First-principles data

formula  system  functional  remark  result
bulk InP (F-43m) in which 3.12% of the indium sites are occupied by scandium (impurity density 6.1×10²⁰ cm⁻³)  neutral dopants in a periodic supercell, lattice constants fixed at the undoped r2SCAN+rVV10 values, without SOC  HSE06 on r²SCAN geometries  not checked against measurements  dopant scattering strength for electrons 0.90 eV from the band edge at scattering vector 0.93 Å⁻¹, as rms matrix element times cell volume 88 eV Å³
MgZnO2:Si (Pmc2₁, No. 26) with Si substituting for 3.12% of the Mg (6.6×10²⁰ cm⁻³)  ordered alloy, periodic dopants in charge state q = 0, undoped lattice parameters from r2SCAN, w/o SOC  LAK on r²SCAN geometries  not checked against measurements  dopant scattering strength for electrons 0.78 eV from the band edge at scattering vector 0.56 Å⁻¹, as rms matrix element times cell volume 110 eV Å³
bulk GaAs (F-43m) in which 3.12% of the arsenic sites are occupied by phosphorus (impurity density 6.9×10²⁰ cm⁻³)  non-SOC calculation, ordered array of neutral impurities, host at its undoped r2SCAN lattice constants  HSE06 on r²SCAN geometries  not checked against measurements  dopant scattering strength for electrons 0.42 eV from the band edge at scattering vector 0.96 Å⁻¹, as rms matrix element times cell volume 12 eV Å³
2H-MoSe2 (P63/mmc) with Te on 1% of the Se sites (3.2×10²⁰ cm⁻³)  bulk layered crystal, periodic array of neutral dopants, at the undoped r2SCAN+rVV10 lattice, no spin-orbit coupling  r²SCAN on r²SCAN+rVV10 geometries  not checked against measurements  dopant scattering strength for electrons 0.00 eV from the band edge at scattering vector 0.76 Å⁻¹, as rms matrix element times cell volume 7 eV Å³
wurtzite CdSe (P63mc) with Al on 2.78% of the Cd sites (4.9×10²⁰ cm⁻³)  periodic array of neutral dopants, at the undoped r2SCAN+rVV10 lattice, no spin-orbit coupling  HSE06 on r²SCAN geometries  not checked against measurements  dopant scattering strength for electrons 0.98 eV from the band edge at scattering vector 0.45 Å⁻¹, as rms matrix element times cell volume 78 eV Å³
rutile GeO2 (P42/mnm) with a 6.25% Zr fraction on the Ge sublattice (2.2×10²¹ cm⁻³)  non-SOC calculation, ordered array of neutral impurities, host at its undoped r2SCAN lattice constants  r²SCAN  not checked against measurements  dopant scattering strength for electrons 1.89 eV from the band edge at scattering vector 0.90 Å⁻¹, as rms matrix element times cell volume 20 eV Å³
rutile GeO2:Nb (P42/mnm) with Nb_Ge on 2.08% of Ge sites, 7.5×10²⁰ cm⁻³  non-SOC calculation, ordered array of neutral impurities, host at its undoped r2SCAN lattice constants  TASK on r²SCAN geometries  not checked against measurements  dopant scattering strength for electrons 1.07 eV from the band edge at scattering vector 0.62 Å⁻¹, as rms matrix element times cell volume 35 eV Å³
heavily tin-doped BP (F-43m, 2.7×10²¹ dopant atoms/cm³ on 6.25% of the boron sites)  non-SOC calculation, ordered array of neutral impurities, host at its undoped r2SCAN lattice constants  LAK on r²SCAN geometries  not checked against measurements  dopant scattering strength for electrons 0.10 eV from the band edge at scattering vector 1.39 Å⁻¹, as rms matrix element times cell volume 99 eV Å³
Zn2SnO4 (P4122) with Si at 6.25% of the Sn positions and a dopant density of 7.7×10^20 cm^-3  non-SOC calculation, ordered array of neutral impurities, host at its undoped r2SCAN lattice constants  TASK on r²SCAN geometries  not checked against measurements  dopant scattering strength for electrons 1.11 eV from the band edge at scattering vector 0.63 Å⁻¹, as rms matrix element times cell volume 48 eV Å³
Cl-doped 2H-WSe2 (P63/mmc) with 1.56% of Se sites substituted (5.0×10²⁰ cm⁻³)  bulk layered material, ordered neutral dopants, lattice constants fixed at pristine r2SCAN+rVV10 values, SOC neglected  LAK on r²SCAN+rVV10 geometries  not checked against measurements  dopant scattering strength for electrons 0.02 eV from the band edge at scattering vector 1.10 Å⁻¹, as rms matrix element times cell volume 42 eV Å³
bulk AlP (F-43m) in which 3.12% of the phosphorus sites are occupied by selenium (impurity density 7.6×10²⁰ cm⁻³)  non-SOC calculation, ordered array of neutral impurities, host at its undoped r2SCAN lattice constants  TASK on r²SCAN geometries  not checked against measurements  dopant scattering strength for electrons 0.00 eV from the band edge at scattering vector 1.15 Å⁻¹, as rms matrix element times cell volume 85 eV Å³
H-doped ZnO (P63mc, 1.39% of O sites substituted, 5.9×10²⁰ cm⁻³)  non-SOC calculation, ordered array of neutral impurities, host at its undoped r2SCAN lattice constants  LAK on r²SCAN geometries  not checked against measurements  dopant scattering strength for electrons 0.54 eV from the band edge at scattering vector 0.40 Å⁻¹, as rms matrix element times cell volume 120 eV Å³
Ia-3 phase of In2O3 with hafnium incorporated at 1.56% of its indium sites (4.8×10²⁰ dopants per cm³)  periodic supercell, dopant charge state q = 0, site next to 6 O, undoped r2SCAN cell parameters, site point group 2, SOC not included  TASK on r²SCAN geometries  not checked against measurements; another form is close in energy, and other methods may prefer it  dopant scattering strength for electrons 0.99 eV from the band edge at scattering vector 0.54 Å⁻¹, as rms matrix element times cell volume 48 eV Å³